First-principles data

Compound	Case	Theory	Mean lateral stress (at the highest normal stress, tension positive) [GPa]	Shear stress on the boundary plane (at the highest normal stress) [GPa]
Zr substituting for Ni at the Σ5 (310)[001] symmetric tilt grain boundary in CsCl-type NiAl	one Zr atom per 0.52 nm² of boundary, pulled along its normal at 0 K with the lateral lattice held, 112-site bicrystal 5.7 Å across at its narrowest with boundaries 13 Å apart	r2SCAN	13.3	0.0